First-principles data

crystal	space group	functional	remark	ΔE$_{mix}$ vs. R$\bar{3}$m Ga$_{2}$SbSe and R$\bar{3}$m Ga$_{2}$SbS [meV per atom]
Ga6 S2 Sb3 Se1	C2/m, No. 12	DFT (PBEsol)	doubtful: the cell and its end members may not have kept one structure	1.381